Task: estimate the mBEEF result for a neutral Li-on-Pt antisite in Li2PtAl (F-43m) (64-atom cell).
Answer: density of states within about 0.4 eV of the Fermi level 0.338 states/eV per atom

Task: estimate the AM05 result for a neutral As-on-Ti antisite (5-fold site) in ScTi3As2 (I4mm) (30-atom cell, from the pure elements) (remark: doubtful: it includes the strain energy of another functional's geometry).
Answer: formation energy 2.43 eV

Task: estimate the HSE12 result for PbI2 (P3m1).
Answer: computed smallest direct gap 3.187 eV
Experimentally, PbI2 (2H, P-3m1) has a band gap of 2.55 eV (single crystal, 4.5 K, extrapolated from n = 2, 3 exciton lines, E perpendicular to c, exciton series limit).

Q: What does PET-OMAD-S (machine-learned potential) give for the (11-20) surface of Ca2Zn2SiGe (P-6m2) (8.4 Å film)?
A: The surface energy is 1.17 J/m².

Q: What does SCAN give for hexagonal Ca6CuPdGa6Sn4 (P-62m, No. 189)?
A: The density of states within about 0.4 eV of the Fermi level is 0.305 states/eV per atom.

Q: What does PBEsol+DMFT give for Ge_Si (4-fold site) in tetragonal NdRhSi3 (I4mm, No. 107) (Ge doping level: 16.7%)?
A: The largest lasting moment of a d shell in the paramagnet is 0.025 μB and the largest instantaneous moment of a d shell is 1.141 μB.

Task: estimate the GGA-PBEsol result for monoclinic Cr2TiO4 (C2/c, No. 15) (remark: doubtful: it relaxed to a cell whose proportions differ from the given one's by over 8%).
Answer: largest spin moment on one atom 2.859 μB

Q: What does GGA-PBEsol give for BaPdRhCd (Pmn21)?
A: The density of states within about 0.4 eV of the Fermi level is 0.650 states/eV per atom.